DFT results

Within CCSD(T)//ωB97X-D3(BJ), gas-phase negative ion formation via e⁻ + TaOCl → TaCl⁻ + O (remark: not checked against measurements; a ground state's spin is unsure; lacks the spin-orbit correction) is found to have an E_th (thermochemical, 0 K) of 7.03 eV. Within PBE0-D3(BJ)//ωB97X-D3(BJ), the gas-phase dissociative ionization e⁻ + InMe(OH2) → In(OH2) + CH3⁺ + 2 e⁻ (remark: not checked against measurements) is found to have an E_th (thermochemical, 0 K) of 12.22 eV. Within B2GP-PLYP-D3(BJ)//ωB97X-D3(BJ), I⁻ production by DEA to gas-phase GeClI with GeCl as the neutral fragment (remark: not checked against measurements) is found to have an E_th (thermochemical, 0 K) of -0.12 eV. Within PBE0-D3(BJ)//ωB97X-D3(BJ), the gas-phase dissociative electron attachment e⁻ + Ru(dmae)2 → Ru(dmae)⁻ + dmae (dmae: 2-dimethylaminoethoxo) (remark: not checked against measurements; a ground state's spin is unsure) is found to have an E_th (thermochemical, 0 K) of 4.43 eV.